DFT results

SiH₂I adsorbed on silicon-terminated NbSi₂(101̄2) after deposition of 13.7 at./nm² of silicon, periodic surface cell of 1.53 square nanometres / rev-vdW-DF2 (remark: this method missed its lab check on clean surfaces; a bond is so stretched that an adsorbate may be little more than its pieces; the layer has a lower arrangement that the search missed; the clean surface was searched harder than the layer) / change in adsorption energy relative to the clean surface (positive = weaker binding): 0.45 eV
clean InP(110), band of the rock of CH3 bonded to N (the lower in wavenumber of 2 such; 3 modes per cell) at the reacting site after the step SiMe3(NMe2) → SiMe3* + NMe2*, slab model with a cell area of 1.5 nm² / DFT (PBEsol) (remark: not checked against measurements; the product may have lower forms; rough, from few k-points) / in-plane IR intensity per cell (x + y): 21 km/mol
the reaction Cu(P(CH3)3)(acac)* → Cu(P(CH3)3)* + acac* on Al-terminated θ-CuAl2(001) precovered with 2.7 CH3CH(CH2)CH3 per nm², 1.83 nm² cell, acac: acetylacetonate / RPBE//rev-vdW-DF2 (remark: the surface itself rearranges; a bond is so stretched that an adsorbate may be little more than its pieces; the layer rearranges into a higher form than its reference, and a lower one may exist; an adsorbed state may be short-lived; it may split as it lands; the search may have missed a lower arrangement of the layer; no saddle, as the path falls straight to the products; the top lies below the separated reactants or products) / energy of the highest point on the proposed path relative to the adsorbed reactant: -0.05 eV
the reaction Ti(CH3)2(Cp)* → Ti(CH3)2* + (Cp)* on Si/Ti-terminated C54-TiSi2(131) (axes a < b < c) / rev-vdW-DF2 (remark: this method puts whole depositions too far uphill) / reaction energy with each species adsorbed separately: -0.48 eV
amorphous In-Ga oxide (In:Ga = 1:1), O atom (bonded to 3 Ga; 2.48 Å from the defect) at an O vacancy holding two H (charge +2; as one H on metal and a hydroxyl; the missing O was bonded to 2 In and 2 Ga; nearest metals Ga at 2.0 Å, In at 2.3 Å, Ga at 2.3 Å, In at 3.0 Å and In at 3.3 Å) / LAK on r²SCAN geometries (remark: such values missed their lab check; a learned potential made the glass) / ¹⁷O quadrupole coupling constant (C_Q): 5.46 MHz
rhombohedral perovskite AlLaO₃, diffusion of interstitial Si, path: the lowest for long-range travel, charge 0 / hybrid DFT (HSE06) (remark: rough, as the host's stress is far from linear; depends on the cell's size; a rival form or path lies close; not checked against measurements) / ΔVm (> 0 if the migration barrier rises under compression): 13.6 Å^3 / dE_m/dε for in-plane biaxial strain, (001) plane (ε > 0 in tension): -330 meV/% / lowest (signed) strain coefficient of the migration energy among orientations, under uniaxial tension along [100]: -260 meV/% / max. dE_m/dε over orientations (uniaxial stress ∥ [100], tensile ε > 0): 107 meV/%
amorphous In-Ga-Zn-O (In:Ga:Zn = 2:1:2), Zn atom (bonded to 4 O at 1.94 to 2.01 Å), defect-free quenched configuration #6 / r²SCAN with semicore states (remark: such values missed their lab check; a learned potential made the glass) / C_Q(⁶⁷Zn): 11.8 MHz
baddeleyite-type HfO₂, Lu on the Hf site paired with Nb on the Hf site (Lu_Hf–Nb_Hf), charge +1, spin 1/2, about C1 symmetry, nucleus: Nb with 7 O at 1.89 to 2.25 Å, part of the defect, 3.7 Å from the atom with the most spin / r²SCAN on HSE06 geometries (remark: transition-metal guests' couplings missed their lab check; in a test radical the isotropic part was over 25% off the all-electron value) / isotropic HFCC of niobium-93: -2.45 MHz / dipolar ⁹³Nb hyperfine coupling T (A∥ = A_iso + 2T): 0.25 MHz
short-circuited Ir(111)/Hf₀.₅Zr₀.₅O₂(111)/Ir(111) capacitor with the film in the ferroelectric Pca2_1 phase, 6 cation planes thick, ordered alloy, fcc Ir strained to fit the film, abrupt single-domain model, polarization counted from cubic fluorite, with 1/2 N added for each outermost cation at its top interface, polarized toward the top interface / RPBE on r²SCAN+rVV10 geometries (remark: the same calculation in HSE06 missed its lab check) / electron SBH at the interface on the tail side of the polarization vector: 1.92 eV / n-type Schottky barrier with polarisation pointing towards the interface: 2.06 eV / p-type SBH (polarization away from the interface): 2.22 eV / hole injection barrier at the electrode to which the polarization points: 2.08 eV
the reaction Ru(Me-amd)2(CO)2* → Ru(Me-amd)2(CO)* + CO* on Ru(10-15) precovered with 5.9 CH3 per nm², 1.69 nm² cell, Me-amd: N,N'-dimethylacetamidinate / rev-vdW-DF2 (remark: this method missed its lab check on clean surfaces' barriers; the layer rearranges into a higher form than its reference, and a lower one may exist; the saddle has no imaginary mode on a rigid slab; the search may have missed a lower arrangement of the layer) / forward activation barrier from the adsorbed reactant: 0.42 eV
4H-SiC(0001):H (one H on every first-layer Si), F atom (in HF, which has no bond to the surface; bonded to H; donating an H bond to F) of reacted F2 (split into F (on Si) and HF (with H from the slab, with no bond to the surface)), adsorbed at an areal density of 1.02/nm² / HSE06 ΔSCF on r²SCAN+rVV10 geometries (remark: not checked against measurements; other products may be lower) / F 1s core-level shift with respect to F bound to another F in gaseous F₂: -5.24 eV
clean Mo(110) surface, gain peak (mostly the symmetric C-H stretch of CH3 bonded to Al) in the infrared difference spectrum (after less before, reacting groups only, field normal to the surface, 20 cm-1 line width) of the step AlMe2(OiPr) → AlMe(OiPr)* + Me*, slab model with a cell area of 1.1 nm² / r²SCAN+rVV10 (remark: not checked against measurements; the product may have lower forms) / infrared intensity per cell of a single line as high as the gain peak: 9.2 km/mol